Relaxed structures from a DFT study of Gd on Al's site in Al7BN8 (Cm)

They can include metastable forms and reference structures, such as a clean host or a free molecule. Learned potentials proposed many of the starting structures, and made any amorphous part.

A periodic cell (Al104B15GdN120, charge -2), relaxed in r2SCAN with forces of up to 0.19 eV/Å left:
240
Lattice="9.7746 -9.1373 5.2844 -9.7746 -9.1373 -5.2844 4.8652 -9.1373 -10.5552" pbc="T T T"
N -1.708 -20.12 -13.351
Al -0.048 -13.761 -13.164
Al 0.044 -22.854 -13.138
Al -4.906 -16.697 -13.096
Al 0.017 -16.708 -13.07
N -1.819 -17.026 -12.653
Al -2.297 -15.131 -12.365
N 0.85 -21.349 -12.284
N 0.628 -18.312 -12.293
N -4.198 -15.212 -12.29
N 0.86 -15.216 -12.251
B -2.565 -17.965 -11.892
N 2.985 -21.317 -10.67
N 2.987 -15.224 -10.66
N 3.082 -24.329 -10.561
Al -0.046 -18.274 -10.579
Al -4.873 -15.207 -10.575
Al -0.026 -12.173 -10.568
N -1.923 -12.113 -10.621
Al 0.111 -21.317 -10.549
N -1.973 -18.285 -10.504
N 3.115 -18.27 -10.544
N -1.766 -15.174 -10.531
Al 0.106 -15.209 -10.529
N 3.129 -12.181 -10.542
Al 2.475 -19.762 -9.66
Al 2.472 -16.78 -9.66
Al -2.4 -13.69 -9.652
N 5.189 -25.918 -9.621
Al 2.475 -22.861 -9.644
N 5.507 -22.829 -9.63
N 0.588 -19.767 -9.646
N 5.48 -19.815 -9.63
N 0.586 -16.776 -9.648
N -4.29 -16.702 -9.62
N 5.485 -16.729 -9.636
Al -2.404 -16.643 -9.593
N -4.281 -13.709 -9.646
N 0.611 -13.664 -9.633
Al 2.488 -13.667 -9.649
N 5.497 -13.727 -9.635
N 0.612 -10.681 -9.637
Al 2.486 -10.695 -9.648
N 5.518 -10.627 -9.65
Al 4.982 -22.828 -7.854
Al 0.06 -19.81 -7.867
Al 4.931 -19.759 -7.855
Al 9.816 -19.821 -7.851
Al 4.937 -16.753 -7.861
Al 0.064 -16.733 -7.865
Al 9.825 -16.75 -7.856
Al -4.822 -13.692 -7.873
Al 0.066 -13.702 -7.863
Al 4.956 -13.688 -7.859
N -6.742 -10.839 -7.88
Al -4.829 -10.666 -7.866
Al 0.069 -10.639 -7.865
N 3.037 -22.968 -7.805
N 7.907 -19.837 -7.786
N 3.013 -19.66 -7.816
N 3.017 -16.872 -7.818
N -1.853 -16.603 -7.772
N 7.911 -16.636 -7.8
N 7.904 -13.938 -7.785
N -1.851 -13.817 -7.796
N 3.039 -13.569 -7.807
N 3.073 -10.758 -7.808
Al 5.027 -10.649 -7.849
N -1.838 -10.518 -7.793
N 2.982 -7.472 -7.759
N 7.85 -22.462 -7.672
N -4.022 -9.132 -7.052
N 0.654 -21.317 -7.002
Al 2.497 -21.322 -7.003
N 5.658 -21.26 -6.994
N 10.401 -21.347 -7.003
B 7.318 -21.227 -6.965
N 0.801 -18.271 -7.027
B 2.438 -18.275 -7.015
N 5.525 -18.251 -6.988
N 10.576 -18.281 -7.019
Al 7.369 -18.243 -6.963
N -4.068 -15.219 -7.014
B -2.434 -15.215 -6.987
N 0.653 -15.219 -7.005
Al 2.494 -15.222 -7.002
N 5.692 -15.231 -7.018
B 7.346 -15.246 -7.019
N 10.414 -15.237 -7.002
Al 7.4 -12.272 -7.015
B -7.308 -12.236 -7.045
N -4.228 -12.181 -7.014
Al -2.389 -12.168 -6.988
N 0.833 -12.167 -7.027
B 2.467 -12.166 -7.007
N 5.549 -12.184 -6.987
B -2.417 -9.127 -7.015
N 0.655 -9.136 -6.989
Al 2.49 -9.14 -6.97
N 5.693 -9.087 -6.921
N -6.785 -12.29 -5.52
N 2.967 -18.277 -5.432
N 12.711 -18.3 -5.424
N -1.912 -15.222 -5.395
N 7.874 -15.234 -5.391
N 2.978 -12.167 -5.424
N -6.497 -9.387 -5.429
N -1.896 -9.119 -5.398
N 2.988 -6.091 -5.406
N 3.12 -21.327 -5.278
Al 4.997 -21.295 -5.252
Al 0.115 -18.273 -5.268
Al 4.87 -18.258 -5.274
Al 9.908 -18.266 -5.251
Al -0.013 -15.223 -5.287
N 3.132 -15.228 -5.282
Al 5.012 -15.227 -5.262
Al 9.778 -15.234 -5.274
Al -4.886 -12.184 -5.292
N -1.727 -12.19 -5.274
Al 0.138 -12.178 -5.272
Al 4.878 -12.189 -5.279
N 8.005 -12.188 -5.259
Al -4.681 -9.203 -5.297
Al -0.006 -9.124 -5.274
Al 0.1 -6.092 -5.253
N 8.024 -18.25 -5.24
N 3.109 -9.135 -5.234
Al 4.967 -9.133 -5.186
Al -7.224 -10.776 -4.473
N 0.602 -19.819 -4.374
Al 2.483 -19.838 -4.403
N 5.486 -19.748 -4.353
Al -2.393 -16.783 -4.367
N 5.503 -16.765 -4.359
Al 7.382 -16.767 -4.354
N 0.605 -16.725 -4.379
Al 2.49 -16.726 -4.397
N 10.417 -16.723 -4.353
Al 12.326 -16.714 -4.369
N -4.279 -13.685 -4.364
Al -2.395 -13.662 -4.372
N 0.614 -13.726 -4.382
Al 2.49 -13.724 -4.417
N 5.503 -13.683 -4.36
Al 7.383 -13.686 -4.365
N -4.167 -10.722 -4.397
Al -2.333 -10.696 -4.373
N 0.608 -10.632 -4.356
Al 2.487 -10.633 -4.351
N -4.349 -7.626 -4.352
Al -2.444 -7.585 -4.355
N 0.614 -7.63 -4.353
Al 2.489 -7.632 -4.36
N 0.607 -4.545 -4.367
Al 2.489 -4.545 -4.391
Al 7.37 -19.726 -4.34
N 10.368 -13.723 -4.349
N 5.462 -10.699 -4.332
Al 7.341 -10.738 -4.316
Gd -7.217 -7.647 -4.263
Al 0.081 -16.762 -2.592
Al 9.863 -16.755 -2.581
N 3.046 -16.676 -2.593
Al 4.952 -16.737 -2.576
N 3.035 -13.778 -2.62
Al 0.072 -13.686 -2.601
Al 4.951 -13.725 -2.578
Al 9.832 -13.691 -2.574
Al -4.781 -10.716 -2.642
Al 0.082 -10.676 -2.569
Al 4.939 -10.658 -2.553
Al 0.06 -7.606 -2.579
Al 4.948 -7.615 -2.562
Al 0.071 -4.586 -2.585
N 3.037 -4.486 -2.566
N -1.842 -16.882 -2.53
N 7.947 -16.863 -2.518
N -1.836 -13.58 -2.539
N 7.919 -13.581 -2.511
N -1.821 -10.79 -2.52
N 7.915 -10.798 -2.496
N 3.028 -10.537 -2.506
N 3.038 -7.746 -2.519
N -1.852 -7.497 -2.524
N -1.829 -4.697 -2.518
Al 2.522 -18.328 -1.778
N 0.796 -15.217 -1.772
B 2.459 -15.14 -1.783
N 0.818 -3.058 -1.756
N 0.671 -18.279 -1.724
Al -2.389 -15.225 -1.727
N 5.543 -15.23 -1.701
Al 7.375 -15.23 -1.69
N 10.578 -15.216 -1.719
B 12.21 -15.228 -1.703
B -2.417 -12.198 -1.714
N 0.665 -12.19 -1.713
Al 2.506 -12.202 -1.68
N 5.702 -12.186 -1.726
B 7.335 -12.187 -1.7
Al -2.401 -9.15 -1.715
N 0.823 -9.136 -1.735
B 2.453 -9.144 -1.712
N 5.539 -9.135 -1.713
Al 7.38 -9.135 -1.699
B -2.423 -6.081 -1.703
N 0.66 -6.097 -1.715
Al 2.499 -6.103 -1.708
Al -2.402 -3.06 -1.712
N 2.999 -15.068 -0.388
N 7.874 -12.183 -0.115
N 2.982 -9.144 -0.122
Al 0.088 -15.197 -0.001
Al 4.834 -15.186 0.042
N 8.001 -15.236 0.043
Al 0.026 -12.193 0.015
Al 5.004 -12.18 0.035
Al 9.765 -12.184 -0.002
Al 0.127 -9.138 0.02
Al 4.878 -9.139 0.008
N 8.015 -9.137 0.025
Al 0.011 -6.09 0.006
N 3.139 -6.119 0.016
Al 5.012 -6.093 0.025
Al 0.141 -3.047 0.011
N 3.135 -12.188 0.052
N 5.528 -13.697 0.925
Al 7.379 -13.732 0.93
Al 2.498 -10.699 0.933
N 5.502 -10.628 0.924
Al 7.379 -10.632 0.915
Al 2.499 -7.6 0.915
N 5.502 -7.64 0.919
Al 2.516 -4.622 0.91
Al 2.578 -13.756 0.991
Al 9.848 -10.657 2.694
N 7.929 -10.547 2.753
B 7.333 -9.152 3.558
Al 9.729 -9.164 5.259

A periodic cell (Al104B15GdN120, charge -1, atomic moments summing to 0.5 μB), relaxed in r2SCAN with forces of up to 0.19 eV/Å left:
240
Lattice="9.7746 -9.1373 5.2844 -9.7746 -9.1373 -5.2844 4.8652 -9.1373 -10.5552" pbc="T T T"
N -1.719 -20.08 -13.33
Al 0.043 -22.862 -13.136
Al -4.915 -16.697 -13.098
Al 0.017 -13.714 -13.142
Al 0.065 -16.753 -13.048
N -1.799 -16.936 -12.654
N 0.848 -21.356 -12.282
N 0.634 -18.332 -12.276
N -4.22 -15.21 -12.276
N 0.826 -15.215 -12.258
Al -2.353 -15.137 -12.247
B -2.545 -17.931 -11.904
N 2.98 -21.319 -10.667
N 2.973 -15.225 -10.666
N 3.076 -24.331 -10.556
Al -0.036 -18.28 -10.56
Al -4.893 -15.209 -10.556
Al -0.02 -12.173 -10.555
N -1.918 -12.143 -10.647
Al 0.11 -21.32 -10.546
Al 4.88 -21.325 -10.546
N -1.963 -18.269 -10.524
N 3.115 -18.274 -10.537
N -1.769 -15.174 -10.48
Al 0.105 -15.211 -10.512
Al 4.868 -15.229 -10.548
N 3.13 -12.181 -10.534
Al 2.476 -19.766 -9.651
Al 2.474 -16.783 -9.653
N 5.202 -25.914 -9.619
Al 2.465 -22.863 -9.643
N 5.5 -22.827 -9.631
N 0.589 -19.772 -9.638
N 5.481 -19.819 -9.63
N 0.588 -16.777 -9.641
N -4.291 -16.703 -9.613
Al -2.408 -16.65 -9.564
N 5.481 -16.73 -9.634
N -4.284 -13.712 -9.637
Al -2.405 -13.687 -9.618
N 0.611 -13.666 -9.626
Al 2.489 -13.667 -9.642
N 5.492 -13.731 -9.634
N 0.612 -10.682 -9.631
Al 2.488 -10.694 -9.64
N 5.517 -10.625 -9.647
Al 4.957 -22.836 -7.857
Al 0.058 -19.811 -7.859
Al 4.937 -19.774 -7.854
Al 4.941 -16.761 -7.857
Al 9.822 -16.751 -7.855
Al 0.068 -16.736 -7.854
Al -4.828 -13.694 -7.864
Al 0.069 -13.703 -7.853
Al 4.957 -13.689 -7.855
N -6.74 -10.836 -7.878
Al -4.827 -10.672 -7.87
Al 0.068 -10.643 -7.86
N 3.028 -22.971 -7.805
N 7.909 -19.886 -7.789
Al 9.822 -19.814 -7.85
N 3.019 -19.668 -7.809
N 3.021 -16.876 -7.812
N -1.85 -16.609 -7.757
N 7.91 -16.65 -7.8
N 7.902 -13.934 -7.785
N -1.848 -13.815 -7.78
N 3.04 -13.571 -7.802
N 3.077 -10.755 -7.802
Al 5.032 -10.644 -7.848
N -1.841 -10.526 -7.797
N 2.977 -7.473 -7.758
N 7.888 -22.577 -7.726
N -4.026 -9.135 -7.051
N 0.649 -21.319 -6.997
Al 2.49 -21.323 -6.998
N 5.681 -21.292 -7.005
B 7.33 -21.275 -6.983
N 10.413 -21.328 -6.988
N 0.805 -18.274 -7.02
B 2.441 -18.276 -7.007
N 5.529 -18.267 -6.99
Al 7.372 -18.267 -6.969
N 10.576 -18.281 -7.017
N -4.068 -15.221 -7.009
B -2.434 -15.217 -6.973
N 0.656 -15.22 -6.998
Al 2.498 -15.225 -6.995
N 5.692 -15.236 -7.018
B 7.342 -15.247 -7.016
N 10.412 -15.241 -6.998
Al 7.401 -12.264 -7.014
B -7.31 -12.238 -7.039
N -4.228 -12.183 -7.01
Al -2.389 -12.169 -6.978
N 0.835 -12.168 -7.021
B 2.468 -12.168 -7.001
N 5.551 -12.18 -6.988
B -2.421 -9.13 -7.02
N 0.65 -9.138 -6.986
Al 2.485 -9.14 -6.969
N 5.719 -9.066 -6.929
N -6.786 -12.289 -5.51
N 2.969 -18.278 -5.423
N 12.71 -18.299 -5.419
N -1.91 -15.223 -5.388
N 7.87 -15.238 -5.391
N 2.98 -12.168 -5.419
N -6.504 -9.386 -5.422
N -1.906 -9.12 -5.397
N 2.976 -6.092 -5.4
N 3.123 -21.332 -5.278
Al 5 -21.305 -5.256
Al 0.119 -18.273 -5.261
Al 4.872 -18.267 -5.277
Al 14.593 -18.301 -5.293
Al -0.01 -15.225 -5.281
N 3.135 -15.229 -5.274
Al 5.015 -15.23 -5.262
Al 9.772 -15.237 -5.272
Al -4.887 -12.189 -5.289
N -1.727 -12.19 -5.266
Al 0.14 -12.18 -5.267
Al 4.88 -12.187 -5.281
N 8.006 -12.185 -5.259
Al -4.683 -9.208 -5.297
Al -0.012 -9.126 -5.272
Al 0.096 -6.094 -5.251
N 8.026 -18.264 -5.246
Al 9.908 -18.269 -5.249
N 3.114 -9.132 -5.238
Al 4.973 -9.129 -5.19
Al -7.227 -10.777 -4.465
N 0.603 -19.823 -4.371
Al 2.485 -19.841 -4.402
N 5.493 -19.76 -4.36
Al 7.374 -19.743 -4.351
Al -2.391 -16.785 -4.361
N 5.503 -16.773 -4.362
Al 7.383 -16.777 -4.361
N 0.609 -16.725 -4.37
Al 2.493 -16.723 -4.387
N 10.41 -16.726 -4.351
Al 12.314 -16.716 -4.367
N -4.279 -13.686 -4.359
Al -2.395 -13.665 -4.367
N 0.617 -13.728 -4.375
Al 2.493 -13.726 -4.409
N 5.503 -13.682 -4.363
Al 7.384 -13.685 -4.368
N -4.173 -10.723 -4.391
Al -2.336 -10.699 -4.369
N 0.608 -10.631 -4.356
Al 2.488 -10.631 -4.356
Al -2.444 -7.587 -4.356
N 0.604 -7.632 -4.35
Al 2.481 -7.636 -4.356
N 0.597 -4.546 -4.362
Al 2.481 -4.543 -4.385
N 10.362 -13.727 -4.347
N 5.468 -10.694 -4.337
Al 7.345 -10.73 -4.323
Gd -7.213 -7.671 -4.276
N -4.368 -7.617 -4.342
Al 0.084 -16.761 -2.585
Al 9.859 -16.759 -2.58
N 3.047 -16.66 -2.57
Al 4.955 -16.743 -2.584
N 3.037 -13.784 -2.605
Al 0.075 -13.689 -2.595
Al 4.954 -13.72 -2.587
Al 9.829 -13.691 -2.572
Al -4.781 -10.727 -2.636
Al 0.082 -10.676 -2.57
Al 4.941 -10.654 -2.558
Al 0.053 -7.607 -2.576
Al 4.943 -7.616 -2.555
Al 0.066 -4.587 -2.581
N 3.031 -4.484 -2.56
N -1.839 -16.881 -2.523
N 7.943 -16.87 -2.521
N -1.835 -13.583 -2.533
N 7.917 -13.581 -2.512
N -1.821 -10.793 -2.518
N 7.913 -10.796 -2.498
N 3.03 -10.531 -2.513
N 3.033 -7.746 -2.517
N -1.869 -7.499 -2.521
N -1.843 -4.699 -2.516
Al 2.521 -18.329 -1.777
N 0.808 -15.216 -1.756
B 2.466 -15.143 -1.764
N 0.816 -3.059 -1.751
N 0.672 -18.279 -1.72
Al -2.392 -15.227 -1.724
N 5.551 -15.232 -1.72
Al 7.384 -15.233 -1.7
N 10.572 -15.218 -1.717
B 12.201 -15.231 -1.7
B -2.42 -12.205 -1.713
N 0.666 -12.188 -1.712
Al 2.506 -12.188 -1.697
N 5.701 -12.187 -1.728
B 7.333 -12.188 -1.703
Al -2.393 -9.163 -1.706
N 0.819 -9.136 -1.734
B 2.451 -9.139 -1.714
N 5.539 -9.136 -1.709
Al 7.379 -9.139 -1.689
B -2.431 -6.08 -1.702
N 0.651 -6.098 -1.714
Al 2.493 -6.103 -1.705
Al -2.388 -3.05 -1.704
N 3.017 -15.056 -0.339
N 7.865 -12.187 -0.112
N 2.981 -9.14 -0.121
Al 0.076 -15.2 0
Al 4.867 -15.188 0.001
N 7.992 -15.238 0.041
N 3.138 -12.163 0.034
Al 5.009 -12.177 0.03
Al 9.759 -12.185 0.002
Al 0.126 -9.139 0.023
Al 4.879 -9.139 0.01
N 8.018 -9.139 0.032
N 3.137 -6.12 0.017
Al 5.011 -6.095 0.03
Al 0.141 -3.048 0.017
Al 2.541 -13.691 0.934
N 5.511 -13.71 0.931
Al 7.377 -13.735 0.928
Al 2.496 -10.686 0.925
N 5.502 -10.631 0.927
Al 7.38 -10.632 0.92
Al 2.496 -7.598 0.917
N 5.503 -7.643 0.923
Al 2.511 -4.628 0.911
Al 9.851 -10.657 2.696
N 7.932 -10.545 2.756
B 7.335 -9.149 3.561

A periodic cell (Al104B15GdN120, charge +1, atomic moments summing to 0.8 μB), relaxed in r2SCAN with forces of up to 0.20 eV/Å left:
240
Lattice="9.7746 -9.1373 5.2844 -9.7746 -9.1373 -5.2844 4.8652 -9.1373 -10.5552" pbc="T T T"
Al 0.051 -22.862 -13.139
Al 0.071 -19.804 -13.126
N -1.852 -19.661 -13.071
Al -4.909 -16.743 -13.107
Al 0.067 -13.694 -13.137
Al 0.203 -16.771 -13.036
N -1.738 -16.929 -12.652
N 0.808 -21.335 -12.287
N -4.24 -15.238 -12.275
N 0.823 -15.203 -12.258
B -2.434 -18.318 -12.151
N 0.681 -18.32 -12.231
Al -2.417 -15.156 -12.145
N 2.964 -21.324 -10.675
N 2.969 -15.229 -10.67
N -1.922 -12.188 -10.684
N -1.913 -18.313 -10.598
Al -0.018 -12.183 -10.555
N 3.077 -24.346 -10.549
Al 0.115 -21.328 -10.53
Al -0.002 -18.297 -10.519
N 3.132 -18.281 -10.518
Al -4.915 -15.232 -10.544
N -1.75 -15.216 -10.46
Al 0.129 -15.221 -10.497
Al 4.868 -15.232 -10.548
N 3.123 -12.182 -10.531
N 5.283 -25.912 -9.625
Al 2.461 -22.871 -9.642
N 5.484 -22.826 -9.639
N 0.609 -19.791 -9.618
Al 2.488 -19.774 -9.634
N 5.485 -19.83 -9.633
N 0.605 -16.784 -9.627
Al 2.49 -16.789 -9.638
N -4.282 -16.727 -9.633
Al -2.405 -16.725 -9.599
N 5.484 -16.728 -9.631
N -4.285 -13.733 -9.635
Al -2.409 -13.714 -9.604
N 0.608 -13.67 -9.624
Al 2.489 -13.668 -9.636
N 5.482 -13.734 -9.633
N 0.591 -10.688 -9.635
Al 2.469 -10.696 -9.645
N 5.492 -10.631 -9.637
Al 4.936 -22.859 -7.861
Al 4.944 -19.788 -7.856
Al 9.829 -19.811 -7.852
Al 4.949 -16.765 -7.854
Al 9.824 -16.744 -7.856
Al -4.829 -13.697 -7.855
Al 4.95 -13.694 -7.855
Al -4.827 -10.678 -7.873
Al 0.057 -10.651 -7.858
Al 4.95 -10.667 -7.858
N 3.024 -22.976 -7.802
N 7.923 -22.761 -7.82
N 7.906 -19.935 -7.793
Al 0.067 -19.817 -7.844
N 3.032 -19.68 -7.795
N 3.031 -16.88 -7.798
Al 0.068 -16.744 -7.845
N -1.85 -16.63 -7.777
N 7.909 -16.631 -7.798
N -1.851 -13.823 -7.781
N 7.911 -13.832 -7.798
Al 0.068 -13.712 -7.847
N 3.034 -13.577 -7.798
N -6.741 -10.815 -7.844
N 3.03 -10.774 -7.805
N -1.856 -10.535 -7.803
N 2.979 -7.486 -7.772
N 0.652 -21.328 -6.987
Al 2.49 -21.328 -6.985
N 5.698 -21.328 -7.014
B 7.313 -21.291 -6.98
N 10.415 -21.322 -6.986
N 0.815 -18.279 -7.011
B 2.446 -18.278 -6.995
N 5.535 -18.28 -6.995
Al 7.374 -18.274 -6.977
N 10.571 -18.278 -7.016
N -4.07 -15.229 -7.015
B -2.438 -15.23 -6.982
N 0.654 -15.228 -6.994
Al 2.495 -15.23 -6.988
N 5.7 -15.23 -7.016
B 7.327 -15.234 -6.995
N 10.407 -15.234 -6.995
B -7.323 -12.202 -7.018
N -4.237 -12.182 -6.996
Al -2.396 -12.175 -6.975
N 0.816 -12.178 -7.015
B 2.447 -12.177 -7
N 5.538 -12.177 -6.997
Al 7.377 -12.189 -6.975
N -4.053 -9.137 -7.043
B -2.437 -9.137 -7.023
N 0.633 -9.143 -6.985
Al 2.468 -9.146 -6.972
N 5.709 -9.13 -6.995
N 2.974 -18.279 -5.405
N 12.709 -18.293 -5.409
N -1.911 -15.23 -5.396
N 7.861 -15.235 -5.4
N -6.79 -12.227 -5.41
N 2.974 -12.172 -5.416
N -6.558 -9.305 -5.368
N -1.94 -9.132 -5.39
N 2.964 -6.095 -5.393
N 3.128 -21.334 -5.264
Al 5 -21.323 -5.254
Al 0.123 -18.275 -5.253
Al 4.873 -18.278 -5.281
N 8.017 -18.278 -5.256
Al 9.896 -18.274 -5.253
Al 14.597 -18.293 -5.287
Al -0.012 -15.23 -5.279
N 3.133 -15.228 -5.267
Al 5.01 -15.23 -5.263
Al 9.762 -15.237 -5.274
Al -4.892 -12.195 -5.278
N -1.752 -12.184 -5.257
Al 0.122 -12.18 -5.262
Al 4.872 -12.184 -5.284
N 8.014 -12.188 -5.25
Al -4.705 -9.19 -5.292
Al -0.029 -9.137 -5.273
N 3.123 -9.135 -5.253
Al 0.104 -6.096 -5.253
Al 4.996 -9.14 -5.238
N 0.606 -19.826 -4.361
Al 2.486 -19.84 -4.387
N 5.494 -19.776 -4.363
Al 7.373 -19.761 -4.364
Al -2.393 -16.786 -4.364
N 5.497 -16.78 -4.369
Al 7.378 -16.787 -4.37
N 0.612 -16.725 -4.361
Al 2.492 -16.718 -4.379
N 10.385 -16.73 -4.353
Al 12.275 -16.722 -4.366
N -4.272 -13.686 -4.36
Al -2.393 -13.675 -4.369
N 0.605 -13.729 -4.369
Al 2.483 -13.728 -4.408
N 5.503 -13.679 -4.374
Al 7.381 -13.685 -4.369
Al -7.271 -10.692 -4.39
Al -2.378 -10.705 -4.354
N 0.602 -10.633 -4.36
Al 2.484 -10.627 -4.37
Al -2.421 -7.584 -4.365
N 0.592 -7.642 -4.355
Al 2.476 -7.649 -4.361
N 0.594 -4.549 -4.355
Al 2.478 -4.54 -4.366
N 10.363 -13.736 -4.348
N -4.252 -10.706 -4.344
N 5.486 -10.692 -4.35
Al 7.362 -10.735 -4.318
N -4.383 -7.582 -4.338
Gd -7.143 -7.581 -4.244
Al 0.076 -16.759 -2.583
Al 9.845 -16.767 -2.578
Al 4.957 -16.743 -2.597
N 3.039 -13.793 -2.59
Al 0.068 -13.688 -2.591
Al 4.96 -13.707 -2.605
Al 9.834 -13.694 -2.571
Al 0.081 -10.676 -2.579
Al 4.946 -10.646 -2.573
Al 0.059 -7.606 -2.578
Al 4.948 -7.626 -2.568
Al 0.074 -4.583 -2.573
N -1.844 -16.877 -2.522
N 7.929 -16.883 -2.524
N 3.044 -16.626 -2.539
N -1.847 -13.579 -2.526
N 7.922 -13.58 -2.518
N -1.831 -10.798 -2.517
N 7.922 -10.797 -2.496
N 3.031 -10.523 -2.527
N 3.031 -7.742 -2.521
N -1.877 -7.498 -2.521
N -1.842 -4.698 -2.511
N 3.029 -4.455 -2.524
Al 2.503 -18.306 -1.759
N 5.565 -15.227 -1.754
B 2.47 -15.149 -1.783
N 0.662 -18.274 -1.717
Al -2.397 -15.229 -1.72
N 0.822 -15.214 -1.745
Al 7.4 -15.232 -1.717
N 10.57 -15.228 -1.722
B 12.197 -15.237 -1.702
B -2.426 -12.198 -1.718
N 0.664 -12.186 -1.716
Al 2.503 -12.17 -1.722
N 5.705 -12.185 -1.738
B 7.339 -12.187 -1.71
Al -2.348 -9.169 -1.686
N 0.815 -9.137 -1.735
B 2.451 -9.132 -1.722
N 5.541 -9.139 -1.711
Al 7.382 -9.142 -1.685
B -2.414 -6.07 -1.695
N 0.65 -6.099 -1.713
Al 2.493 -6.099 -1.7
Al -2.381 -3.043 -1.7
N 0.822 -3.049 -1.737
N 3.048 -15.031 -0.299
Al 4.942 -15.165 -0.05
N 7.864 -12.185 -0.113
N 2.979 -9.131 -0.121
Al 0.068 -15.211 -0.002
N 7.991 -15.237 0.031
Al -0.005 -12.182 -0.004
Al 5.026 -12.168 0.02
Al 9.762 -12.185 0.009
N 3.149 -12.142 0.007
Al 0.141 -9.139 0.028
Al 4.881 -9.134 0.006
N 8.023 -9.139 0.034
N 3.138 -6.103 0.022
Al 5.014 -6.096 0.028
Al 0.134 -3.05 0.022
N 5.518 -13.714 0.928
Al 7.397 -13.73 0.926
Al 2.489 -13.603 0.888
Al 2.497 -10.673 0.912
N 5.502 -10.629 0.927
Al 7.383 -10.627 0.921
Al 2.498 -7.584 0.916
N 5.501 -7.641 0.924
Al 2.497 -4.621 0.914
Al 9.847 -10.652 2.701
N 7.929 -10.54 2.761
B 7.334 -9.144 3.563
